Simulation summary

r2SCAN meta-GGA predicts that the (201) surface of Ta2Os4ZnSn (P4/mmm) has a surface energy of 2.82 J/m^2.
Boltzmann equation in r2SCAN predicts that rock-salt MgSe (Fm-3m) (temperature: 300, grain: 20) has a BTE-calculated mean phonon thermal conductivity κ_ph at 300 K using the r²SCAN functional of 10.80 W m-1 K-1, a lowest directional κ_L at 300 K (r2SCAN, phonon BTE) of 10.80 W m-1 K-1, a κ_L,max/κ_L,min at 300 K (r2SCAN, BTE) of 1.00, an average relative linewidth ⟨Γ/ω⟩ at 300 K from the r2SCAN phonon Boltzmann equation of 3.20 %, a relative coherence contribution to the lattice thermal conductivity at 300 K (BTE, r2SCAN) of 1.00 % and a direction-averaged κ_L (r2SCAN, 300 K, 20 nm grains) of 3.5 W m-1 K-1.
Boltzmann equation in the hybrid HSE06 predicts that Ga2LiAsSe2 (I-4m2, No. 119) (temperature: 300) has a mean phonon thermal conductivity at 300 K from Boltzmann transport with the HSE06 hybrid functional of 17.66 W m-1 K-1, a κ_L along the lowest-κ direction at 300 K (HSE06, BTE) of 7.71 W m-1 K-1, an anisotropy factor κ_lat(max)/κ_lat(min) at T = 300 K from the BTE with the HSE06 hybrid functional of 2.93, a mean relative phonon linewidth at 300 K (BTE, HSE06) of 0.83 % and a fractional contribution of the wave-like channel to κ_ph at T = 300 K (BTE, HSE06 force constants) of 0.36 %.
r2SCAN with independent particles and HSE06's gap, where absorption reaches 1 per μm predicts that Mo2O5Cl2 (Cmc2_1, No. 36) has a photon energy at α = 1 × 10⁴ cm⁻¹ of 3.35 eV.
r2SCAN0 predicts that K2Hf3O6(O2) (P-1) has a theoretical band gap E_g of 6.98 eV.
r2SCAN meta-GGA predicts that WC-type CrC (P-6m2, No. 187) has a ρ_ph(300 K) along the best-conducting direction (r2SCAN, SOC-corrected where applicable) of 10.67 μΩ-cm.
r2SCAN meta-GGA gives RbBa2Zr2N4F (I4/mmm) a net spin moment of 0.00 Bohr magnetons per atom.
r2SCAN meta-GGA predicts that NiCo4Fe (P4/mmm, No. 123) has a max. atomic moment of 3.05 μB, a μ_0M of 1.94 T, a magnitude of the spin polarisation P at the Fermi energy of 46 % and an energetic preference for ferromagnetism over the lowest-lying alternative ordering of 56 meV per magnetic atom.
r2SCAN meta-GGA predicts that ordered HgSe0.5S0.5 (Pna2_1, No. 33) has a cell volume per atom of 27.9 A^3/atom.
isotropic Eliashberg theory in r2SCAN gives GaRhV6 (Pm-3, No. 200) (spin-orbit: if heavy) a superconducting T_c within the isotropic approximation to Eliashberg theory of 7.5 K.
r2SCAN meta-GGA gives PdMnMg (P4/nmm, No. 129) an energetic preference for ferromagnetism over the lowest-lying alternative ordering of -197 meV per magnetic atom.
HSE06 hybrid DFT gives SrNb2Si4O14 (Pc) a theoretical band gap E_g of 5.40 eV.
rev-vdW-DF2 gives Ag2PtLi2 (R-3m, No. 166) a net spin moment of 0.00 Bohr magnetons per atom.
r2SCAN meta-GGA predicts that the AlNb6Ta (110) surface (Pmm2, No. 25) has a surface energy of 2.51 J/m^2.
HSE06 hybrid DFT predicts that Pd3NiO8 (P-3m1, No. 164) has a theoretical lowest direct bandgap of 2.67 eV.
r2SCANh predicts that W3Lu2O12 (P-42_1m, No. 113) has a net spin moment of 0.00 Bohr magnetons per atom.